Calculated properties

Task: estimate the PBE0-D3(BJ)//ωB97X-D3(BJ) result for the gas-phase dissociation W(C2Me2)(CO)5 → W(C2Me2)(CO)4 + CO (C2Me2: 2-butyne) (remark: not checked against measurements).
Answer: BDE(0 K) 0.87 eV

Q: What does PBE0-D3(BJ)//ωB97X-D3(BJ) give for the gas-phase dissociative ionization e⁻ + LaCl3(NMe3) → LaCl2(NMe3) + Cl⁺ + 2 e⁻ (remark: not checked against measurements)?
A: The Eth (thermochemical, 0 K) is 18.55 eV.

Task: estimate the G0W0@ωB97X-D3(BJ)//ωB97X-D3(BJ) result for gaseous Hf(MeCp)2(OMe) (name: methoxobis(methylcyclopentadienyl)hafnium) (remark: not checked against measurements).
Answer: binding energy of occupied level 7, counted from the highest, with levels of like energy grouped 10.2 eV, binding energy of occupied level 8, counted from the highest, with levels of like energy grouped 12.2 eV, binding energy of occupied level 9, counted from the highest, with levels of like energy grouped 12.3 eV, binding energy of occupied level 10, counted from the highest, with levels of like energy grouped 12.6 eV, binding energy of occupied level 11, counted from the highest, with levels of like energy grouped 13.2 eV and binding energy of occupied level 12, counted from the highest, with levels of like energy grouped 13.5 eV

Task: estimate the result of a mean-field microkinetic model on RPBE//rev-vdW-DF2 (worse than guessing on published processes) for thermal ALD of ZrAl3 on Al-terminated D023-ZrAl3(110) from Zr(N(CH3)2)3Cp, then Al(CH3)2Cl, then H2 (doses: 10 Pa for 2 s then 100 Pa for 10 s then 100 Pa for 10 s, with 5 s purges) (remark: this model missed its lab check; the model has no sink for the precursor's carbon, so any that stays limits growth; etching; that may be false, as this functional puts deposition too far uphill; etching may be this functional's error).
Answer: net growth per cycle (GPC) of Al at 300 °C -0.96 atoms/nm² and net growth per cycle (GPC) of Zr at 300 °C -0.32 atoms/nm²

Task: estimate the r²SCAN molecular dynamics result for one impact of a neutral 15 eV Ar atom on GaN(0001), with three Cl for every four top Ga atoms (incident along the normal, aimed at a point 0.1 Å from the highest atom, which is Cl, on a line that passes 0.13 Å from Cl 2.1 Å above the top and 0.40 Å from Ga at the top, slab at 0 K, depths below the host's highest atom, negative above it) (remark: the total energy wasn't well conserved; one trajectory, not a mean).
Answer: projectile kinetic energy Ek at time 76.6 fs 2.03 eV, projectile kinetic energy Ek at time 95.7 fs 2.07 eV and projectile kinetic energy Ek at time 115.4 fs 2.06 eV

Task: estimate the r2SCAN meta-GGA result for an O vacancy holding one H (charge +1) in amorphous multicomponent oxide with In, Ga and Zn cations in a mole ratio of 1:3:2 (remark: not checked against measurements; a learned potential made the glass; with the core hole its sign may differ; some sites include a lasting rearrangement of the glass).
Answer: 1σ scatter of initial-state O 1s core-level binding-energy shifts over 24 sites, each averaged over the O within 4 Å of the defect, with respect to the same atoms in the defect-free structure 0.12 eV

Task: estimate the ωB97X-D3(BJ) result for the reactant complex of the gas-phase ligand exchange Nb(CH3)3Cl2 + SiH3N(CH3)2 → Nb(N(CH3)2)(CH3)2Cl2 + SiH3CH3 (singlet).
Answer: Si-C internuclear distance for the bond formed in going from reactants to products 3.86 Å and Si-C Mayer bond order (bond formed by the reaction) 0.00

Task: estimate the r²SCAN+rVV10//rev-vdW-DF2 result for adsorbed Al(CH3)3 on RhAl(110) (mixed Al/Rh termination, CH3 precoverage 7.9 nm⁻²) (1.01 nm² cell) (remark: the same calculation in rev-vdW-DF2 missed its lab check on clean surfaces; an adsorbed state may be short-lived).
Answer: adsorption energy (negative values indicate binding) -0.63 eV

Task: estimate the rev-vdW-DF2//r²SCAN+rVV10 result for the reaction Ga(tfac)3* → Ga vacancy + Ga(tfac)3(g) (tfac = trifluoroacetylacetonate) at a top Ga atom (originally bonded to 5 F) on GaF3(01-12) at its fivefold site (2.01 nm² cell) (remark: not checked against measurements; a state may be metastable).
Answer: etch product desorption energy 1.88 eV

Q: What does r²SCAN on HSE06 geometries give for a Cr_{Ga} center in zinc-blende GaAs (charge -1, spin 2, about Cs symmetry, nucleus: Ga with 4 As at 2.41 to 2.46 Å, 4.07 Å from the atom with the most spin, mean of 2 alike)?
A: The spin-up minus spin-down electron count in the atom's Voronoi cell is 0.018 electrons.

Task: estimate the r2SCAN meta-GGA result for an O atom (bonded to 2 In and 2 Zn; 2.90 Å from the defect) at interstitial H (charge -1; as H on metal; nearest metals Zn at 1.7 Å, In at 2.1 Å, In at 3.0 Å, Zn at 3.3 Å and In at 3.9 Å) in amorphous indium-zinc oxide (2:1 In:Zn) (remark: not checked against measurements; a learned potential made the glass; usually not the lowest form at this charge; without the cell's charged background, about 0.2 eV higher per unit of positive charge; with the core hole its sign may differ).
Answer: initial-state contribution to the O 1s binding energy shift from the average over O atoms in the defect-free film -0.09 eV and initial-state ΔBE(O 1s) vs. the same atom without the defect 0.07 eV

Task: estimate the rev-vdW-DF2 result for Cl diffusion along the coincidence interface of Cu(111) with two sheets of 2H-MoS2 (matched at 19:12 surface cells, rotated by 6.6°, MoS2 strained by -0.2% and -0.2%) (remark: the same calculation in r2SCAN missed its lab check; an idealized interface).
Answer: vacancy-mediated migration barrier of substitutional Cl on Cu sites along [-101], as an Cl–vacancy pair 1.00 eV and vacancy-mediated migration barrier of substitutional Cl on Cu sites along [1-21], as an Cl–vacancy pair 1.00 eV

Task: estimate the HSE06 on r²SCAN geometries result for an O atom (bonded to 2 In and 1 Ga; 3.63 Å from the defect) at an O vacancy holding one H (charge +1; as H on metal; the missing O was bonded to 4 In; nearest metals In at 2.0 Å, In at 2.2 Å, In at 2.4 Å, In at 2.6 Å and In at 3.3 Å) in amorphous indium-gallium oxide (3:1 In:Ga) (remark: such values missed their lab check; a learned potential made the glass).
Answer: ¹⁷O quadrupole coupling C_Q (eQV_zz/h) 4.94 MHz

Task: estimate the r²SCAN molecular dynamics result for one impact of a neutral 50 eV Ar atom on non-crystalline SiO2 with F, in reconstructed form (incident along the normal, aimed at a point 0.1 Å from the middle of the widest gap between the top atoms, on a line that passes 1.84 Å from F 0.5 Å below the top and 1.56 Å from O 1.2 Å below the top, slab at 0 K) (remark: the total energy wasn't well conserved; one trajectory, not a mean; a learned potential made the glass).
Answer: maximum E_recoil over all O atoms of the slab 10.28 eV and maximum E_recoil over all Si atoms of the slab 2.79 eV

Q: What does RPBE//rev-vdW-DF2 give for decomposition of RuCl2* to RuCl* + Cl* on Ru/Si-terminated RuSi(110) in the CsCl structure type, preloaded with 14.4 Si/nm² (0.97 nm² cell) (remark: an adsorbed state may be short-lived; the surface itself rearranges; the saddle has no imaginary mode on a rigid slab; a lower path, on which other bonds change too, may exist)?
A: The activation barrier for the back reaction starting from separately adsorbed products is 1.02 eV.

Task: estimate the r²SCAN+rVV10//rev-vdW-DF2 result for the reaction Cu(acac)2* → Cu(acac)* + acac* on Al-terminated θ-CuAl2(001) precovered with 1.1 acac per nm² (1.83 nm² cell, acac: acetylacetonate) (remark: the same calculation in rev-vdW-DF2 missed its lab check on clean surfaces' barriers; the saddle has no imaginary mode on a rigid slab; the clean surface's value is doubtful; it binds differently on the clean surface).
Answer: transition-state destabilization relative to the clean surface, both energies referenced to the gas (positive = less stable) -0.48 eV

Task: estimate the B3LYP-D4/C-PCM result for the first transition state in the aqueous cleavage of the Si-H bond of SiH(SiH3)F-H (a cluster model of silicon) by HF (3 further explicit waters, etchant at 1 mol/L, associative path; at this point: Si-F forms and H transfer).
Answer: r(Si–H_leaving) 1.478 Å, imaginary-mode frequency νi (magnitude) 66 cm-1, Si···F distance for the bond being formed 2.424 Å and angle of the bond being formed to the leaving-group bond 78 deg

Task: estimate the ωB97M-V/SMD//B3LYP-D4 with 12 explicit outer waters result for the aqueous equilibrium [In(C2H4NO2)2(H2O)2]⁺ + C2H4NO2⁻ ⇌ [In(C2H4NO2)3] + 2 H2O (ligand, in any protonation state: glycinate) (remark: this method missed its lab check; the method's mean absolute error on like measurements is 2.5 log units).
Answer: common logarithm of the equilibrium binding constant at 25 °C 7.1 and standard Gibbs free energy change for the reaction at 25 °C -40.6 kJ/mol

Q: What does HSE06 hybrid DFT give for N_{O}-Al_{Ge} in tetragonal GeO2 (charge +1, spin 1/2, about C1 symmetry, nucleus: O with 2 Ge at 1.85 to 1.87 Å and 1 Al at 1.92 Å, 2.39 Å from the atom with the most spin) (remark: this charge is never the stable one)?
A: The oxygen-17 hyperfine interaction tensor eigenvalue closest to zero is 2.28 MHz, the ¹⁷O principal hyperfine coupling constant (middle by magnitude) is 3.25 MHz, the oxygen-17 hyperfine interaction tensor eigenvalue farthest from zero is -34.3 MHz and the A_iso^core(¹⁷O) is 10.2 MHz.

Q: What does r2SCAN meta-GGA give for a Ga atom (bonded to 4 O; 3.18 Å from the defect) at an O vacancy holding two H (charge 0; as two H on metals; the missing O was bonded to 3 Ga; nearest metals Ga at 2.1 Å, Ga at 2.3 Å, Ga at 2.9 Å, Zn at 3.0 Å and Ga at 3.2 Å) in amorphous multicomponent oxide with In, Ga and Zn cations in a mole ratio of 1:4:1 (remark: such values missed their lab check; a learned potential made the glass; includes a lasting rearrangement of the glass)?
A: The gallium-71 quadrupolar coupling C_Q is 32.2 MHz and the electric field gradient asymmetry parameter is 0.79.

Q: What does LC-ωPBE-D3(BJ)/SMD//B3LYP-D4 with no outer waters give for the aqueous conversion of [Sc(C2H4NO2)(OH)(H2O)4]⁺ (pentagonal bipyramidal, singlet, ligand bound by 1 amine N and 1 carboxyl O) to [Sc(C2H5NO2)(OH)2(H2O)3]⁺ (octahedral, singlet, ligand bound by 1 carboxyl O, protonated at amine N) (balanced by liquid water; ligand, in any protonation state: glycinate) (remark: not checked against measurements)?
A: The standard-state Gibbs free energy change (25 °C) is 7.0 kJ/mol.

Q: What does r²SCAN+rVV10 give for Pca2₁ ZrO2 with 6.25% In on cation sites, compensated by vacancies on 1.56% of O sites (clamped to the polar phase's (111) plane at 0% biaxial strain, in its own lowest orientation, one quasi-random Zr30In2O63 cell)?
A: The mean Bader net atomic charge on indium is 2.00 e, the mean Bader net atomic charge on zirconium is 2.69 e and the mean Bader net atomic charge on oxygen is -1.34 e.

Q: What does r²SCAN on r²SCAN+rVV10 geometries give for an N atom (bonded to 2 C and Hf; one of 4 alike) of intact adsorbed Hf(NMe2)4 on NH2/NH-terminated β-Si3N4(10-10) with 4.5 NH2 nm⁻² and 4.5 NH nm⁻² (coverage 0.76 per nm²)?
A: The ground-state Bader charge of N is -1.31 e, the QTAIM charge of N in the presence of the core hole, including the hole's charge is -1.20 e, the Bader electrons gained by the adsorbate upon core-hole creation (overestimates the charge transfer) is 0.11 and the max–min spread in initial-state N 1s chemical shifts among like atoms is 0.26 eV.

Task: estimate the DFT (PBEsol) result for Pd migration along the coincidence-lattice interface of Cu(111) with Si-terminated 3C-SiC(111) (matched at 13:9 surface cells, rotated by 13.9°, SiC strained by -1.4% and -1.4%) (remark: the same calculation in r2SCAN missed its lab check; an idealized interface).
Answer: relative energy of substitutional Pd, referenced to the most stable Pd state there 0.00 eV and relative energy of the substitutional Pd–vacancy pair on Cu sites, referenced to the most stable Pd state there 1.03 eV

Task: estimate the r²SCAN+rVV10 on rev-vdW-DF2 geometries result for an ordered monolayer of the thiol C6H5F9S (R-SH → RS* + H*, R = 1H,1H,2H,2H-perfluorohexyl, H* on a surface anion) on pristine (10-10) face of AlN (2.16 molecules per nm², 1 per cell) (remark: not checked against measurements).
Answer: energy change per molecule on reaction of the gas with the uncoated surface (negative if energy is released) -3.77 eV

Q: What does harmonic transition-state theory on r²SCAN+rVV10//rev-vdW-DF2 give for the reaction Si3H8* → SiH3SiH2SiH2* + H* on Si-terminated IrSi(011) (axes b < a < c) precovered with 2.5 CH2CHCH2 per nm² (1.57 nm² cell) (remark: the same calculation in rev-vdW-DF2 missed its lab check on clean surfaces' barriers; it may split as it lands; the saddle has no imaginary mode on a rigid slab; the layer rearranges into a higher form than its reference, and a lower one may exist; the saddle is mainly another motion than the bond's breaking)?
A: The log10 of the forward rate constant in s⁻¹ at 200 °C is 5.9, the log10 of the forward rate constant in s⁻¹ at 300 °C is 7.1 and the log10 of the forward rate constant in s⁻¹ at 400 °C is 7.9.

Task: estimate the RPBE result for Mg_6 cluster on the clean ZrN(100) surface (unreacted with the surface) (remark: the same calculation in r2SCAN+rVV10 missed its lab check; a larger cell may hold a lower, longer shape; the program warned about an electronic state).
Answer: relative energy of the upright or heaped isomer with respect to the flat-lying isomer 0.93 eV

Task: estimate the DD-PBE0 result for missing oxygen atom in amorphous In-Si-Zn oxide with In, Si and Zn in the atomic ratio 3:1:2 (remark: a learned potential made the glass; not checked against measurements).
Answer: standard deviation over sites of the lowest single-hop vacancy migration barrier, charge +2 0.38 eV

Task: estimate the r²SCAN ΔSCF on r²SCAN+rVV10 geometries result for an F atom (in F5W; bonded to W; F-W 1.87 Å) of the adsorbed product of the step WF6 → WF5* + F* on O(2×2)/Ru(0001) surface with hcp-site O at 1/4 ML coverage (coverage 0.99 per nm²) (remark: its lab check passed, but had no case like this; the product may have lower forms).
Answer: F 1s BE (vs. EF, one-point calibration to experiment) 684.13 eV

Q: What does HSE06 hybrid DFT give for a Rh_{i} center in diamond cubic Si (space group Fd-3m, no. 227) (charge +1, spin 1, about Td symmetry, nucleus: Si with 4 Si at 2.33 to 2.35 Å, 4.82 Å from the atom with the most spin, mean of 4 alike)?
A: The spin-up minus spin-down electron count in the atom's Voronoi cell is 0.000 electrons, the net s-electron spin within the atom's projector augmented-wave sphere is -0.001 electrons, the PAW-sphere p spin population of the atom is -0.002 electrons and the Nd↑ − Nd↓ in the atom's PAW sphere is 0.001 electrons.

Task: estimate the transition-state theory with Eckart tunneling on ωB97M-V//ωB97X-D3(BJ) result for the abstraction reaction H + Ir(Me-amd)(CO)2 → H2 + Ir(CH3NC(CH2)NCH3)(CO)2 (gas phase) (Me-amd: N,N'-dimethylacetamidinate) (remark: not checked against measurements; the pair may be trapped as a complex).
Answer: base-10 logarithm of the limiting high-pressure rate constant k∞ in cm³ molecule⁻¹ s⁻¹ at 100 °C -15.5, base-10 logarithm of the limiting high-pressure rate constant k∞ in cm³ molecule⁻¹ s⁻¹ at 200 °C -14.7, base-10 logarithm of the limiting high-pressure rate constant k∞ in cm³ molecule⁻¹ s⁻¹ at 300 °C -14.0 and base-10 logarithm of the limiting high-pressure rate constant k∞ in cm³ molecule⁻¹ s⁻¹ at 400 °C -13.5

Q: What does RPBE on r²SCAN geometries give for Ag_Ni in a-Ni55W45 (mean over sites) (remark: not checked against measurements; a learned potential made the glass)?
A: The E_sub (vs. bulk Ag and bulk Ni) is 1.79 eV.